Q: What does MACE-MPA-0 (machine-learned potential) give for trigonal Sn₄Ge₂STe₅ (P3m1)?
A: The stiffness matrix element C44 is 3.97 GPa, the VRH Poisson's ratio is 0.349, the longitudinal sound velocity vl (polycrystalline) is 2.352 km/s, the transverse elastic wave velocity in the polycrystal is 1.133 km/s and the θD from the mean sound velocity is 121.6 K.

Q: What does PET-OMat-S (machine-learned potential) give for tetragonal Au₂CuPbSe₄ (I4̄2m)?
A: The stiffness matrix element C44 is 14.36 GPa, the VRH Poisson's ratio is 0.426, the longitudinal sound velocity vl (polycrystalline) is 2.952 km/s, the transverse elastic wave velocity in the polycrystal is 1.057 km/s and the θD from the mean sound velocity is 119.7 K.

Task: estimate the PET-OMat-S (machine-learned potential) result for rhombohedral PdNi₂Ge₄ (R3̄m).
Answer: stiffness matrix element C44 60.81 GPa, VRH Poisson's ratio 0.327, longitudinal sound velocity vl (polycrystalline) 4.883 km/s, transverse elastic wave velocity in the polycrystal 2.475 km/s and θD from the mean sound velocity 330.3 K

Task: estimate the PET-OMat-S (machine-learned potential) result for tetragonal Ta₃MnFe₂ (P4/mmm).
Answer: stiffness matrix element C44 70.16 GPa, VRH Poisson's ratio 0.343, longitudinal sound velocity vl (polycrystalline) 4.792 km/s, transverse elastic wave velocity in the polycrystal 2.344 km/s and θD from the mean sound velocity 322.5 K

Q: What does PET-OMAD-S (machine-learned potential) give for rhombohedral Ga₄Al₃Sb₂As₅ (R3m)?
A: The stiffness matrix element C44 is 28.85 GPa, the VRH Poisson's ratio is 0.264, the empirical-model Hv is 4.938 GPa, the longitudinal sound velocity vl (polycrystalline) is 4.639 km/s, the transverse elastic wave velocity in the polycrystal is 2.626 km/s and the θD from the mean sound velocity is 299.5 K.

Task: estimate the MACE-MPA-0 (machine-learned potential) result for InPS2 (R-3m).
Answer: stiffness matrix element C44 12.53 GPa, VRH Poisson's ratio 0.340, longitudinal sound velocity vl (polycrystalline) 4.891 km/s, transverse elastic wave velocity in the polycrystal 2.407 km/s and θD from the mean sound velocity 281.6 K

Q: What does PET-OMat-S (machine-learned potential) give for tetragonal ZrTiFe₂Ir₂In₂ (P4̄m2)?
A: The stiffness matrix element C44 is 90.51 GPa, the VRH Poisson's ratio is 0.301, the longitudinal sound velocity vl (polycrystalline) is 4.758 km/s, the transverse elastic wave velocity in the polycrystal is 2.539 km/s and the θD from the mean sound velocity is 335.8 K.

Q: What does PET-MAD-S 1.6 (machine-learned potential) give for hexagonal Ti₂SnN (P6₃/mmc)?
A: The stiffness matrix element C44 is 75.45 GPa, the VRH Poisson's ratio is 0.283, the longitudinal sound velocity vl (polycrystalline) is 5.750 km/s, the transverse elastic wave velocity in the polycrystal is 3.163 km/s and the θD from the mean sound velocity is 431.0 K.

Q: What does PET-MAD-S 1.6 (machine-learned potential) give for SrMg2Au2Al2 (R-3m)?
A: The stiffness matrix element C44 is 27.00 GPa, the VRH Poisson's ratio is 0.272, the longitudinal sound velocity vl (polycrystalline) is 4.047 km/s, the transverse elastic wave velocity in the polycrystal is 2.266 km/s and the θD from the mean sound velocity is 267.3 K.

Q: What does SevenNet-0 (machine-learned potential) give for rhombohedral HgPbSTe (R3m)?
A: The stiffness matrix element C44 is 2.22 GPa and the VRH Poisson's ratio is 0.404.

Q: What does rev-vdW-DF2 give for TlGaSSe (P3m1)?
A: The stiffness matrix element C44 is 13.17 GPa and the VRH Poisson's ratio is 0.254.

Task: estimate the DFT (PBEsol) result for rhombohedral ordered CdSe₀.₅Te₀.₅ (R3m).
Answer: stiffness matrix element C44 12.37 GPa, VRH Poisson's ratio 0.357, longitudinal sound velocity vl (polycrystalline) 3.374 km/s, transverse elastic wave velocity in the polycrystal 1.589 km/s and θD from the mean sound velocity 169.2 K

Task: estimate the PET-OMat-S (machine-learned potential) result for hexagonal W₃Se₄ (P6₃/m) (lattice parameters set to Nb₃Se₄ values).
Answer: stiffness matrix element C44 30.59 GPa, VRH Poisson's ratio 0.240, longitudinal sound velocity vl (polycrystalline) 3.161 km/s, transverse elastic wave velocity in the polycrystal 1.848 km/s and θD from the mean sound velocity 216.6 K

Task: estimate the PET-OMAD-S (machine-learned potential) result for Ag3Ru4 (R-3m).
Answer: stiffness matrix element C44 45.31 GPa, VRH Poisson's ratio 0.327, longitudinal sound velocity vl (polycrystalline) 4.913 km/s, transverse elastic wave velocity in the polycrystal 2.494 km/s and θD from the mean sound velocity 339.2 K

Task: estimate the PET-OMAD-S (machine-learned potential) result for tetragonal ScTiP₂ (P4/mmm).
Answer: stiffness matrix element C44 42.64 GPa, VRH Poisson's ratio 0.255, longitudinal sound velocity vl (polycrystalline) 7.224 km/s, transverse elastic wave velocity in the polycrystal 4.143 km/s and θD from the mean sound velocity 540.5 K

Q: What does PET-OMat-S (machine-learned potential) give for tetragonal Co₄ZnGa₃ (P4/mmm)?
A: The stiffness matrix element C44 is 109.2 GPa, the VRH Poisson's ratio is 0.301, the longitudinal sound velocity vl (polycrystalline) is 5.557 km/s, the transverse elastic wave velocity in the polycrystal is 2.966 km/s and the θD from the mean sound velocity is 431.7 K.

Task: estimate the PET-OMat-S (machine-learned potential) result for Au2AlInO4 (R-3m).
Answer: stiffness matrix element C44 22.97 GPa, VRH Poisson's ratio 0.360, longitudinal sound velocity vl (polycrystalline) 4.525 km/s, transverse elastic wave velocity in the polycrystal 2.114 km/s and θD from the mean sound velocity 299.0 K

Task: estimate the PET-OMAD-S (machine-learned potential) result for tetragonal Nb₄Al₃ (I4/mmm).
Answer: stiffness matrix element C44 48.06 GPa and VRH Poisson's ratio 0.357

Task: estimate the SevenNet-0 (machine-learned potential) result for hexagonal HfW₂ (P6₃/mmc).
Answer: stiffness matrix element C44 46.34 GPa, VRH Poisson's ratio 0.393, longitudinal sound velocity vl (polycrystalline) 4.236 km/s, transverse elastic wave velocity in the polycrystal 1.777 km/s and θD from the mean sound velocity 226.2 K

Q: What does MACE-MPA-0 (machine-learned potential) give for trigonal CaCdZn₂O₄ (P3m1)?
A: The stiffness matrix element C44 is 13.15 GPa, the VRH Poisson's ratio is 0.403, the longitudinal sound velocity vl (polycrystalline) is 5.076 km/s, the transverse elastic wave velocity in the polycrystal is 2.044 km/s and the θD from the mean sound velocity is 279.9 K.

Q: What does Stillinger-Weber (force field) give for trigonal Zn₂Hg₂SeTe₃ (P3m1)?
A: The stiffness matrix element C44 is 15.63 GPa, the VRH Poisson's ratio is 0.337, the longitudinal sound velocity vl (polycrystalline) is 3.232 km/s, the transverse elastic wave velocity in the polycrystal is 1.603 km/s and the θD from the mean sound velocity is 173.2 K.

Q: What does DFT (PBEsol) give for rhombohedral ZnInAsS (R3m)?
A: The stiffness matrix element C44 is 23.85 GPa, the VRH Poisson's ratio is 0.308, the longitudinal sound velocity vl (polycrystalline) is 4.405 km/s, the transverse elastic wave velocity in the polycrystal is 2.322 km/s and the θD from the mean sound velocity is 268.1 K.

Task: estimate the PET-MAD-S 1.6 (machine-learned potential) result for trigonal MgTiF₆ (P3̄1c).
Answer: stiffness matrix element C44 52.52 GPa, VRH Poisson's ratio 0.100, longitudinal sound velocity vl (polycrystalline) 5.167 km/s, transverse elastic wave velocity in the polycrystal 3.445 km/s and θD from the mean sound velocity 488.1 K

Task: estimate the SevenNet-0 (machine-learned potential) result for tetragonal Ni₅Au₂Sn (I4/mmm).
Answer: stiffness matrix element C44 51.72 GPa, VRH Poisson's ratio 0.391, longitudinal sound velocity vl (polycrystalline) 3.984 km/s, transverse elastic wave velocity in the polycrystal 1.683 km/s and θD from the mean sound velocity 236.5 K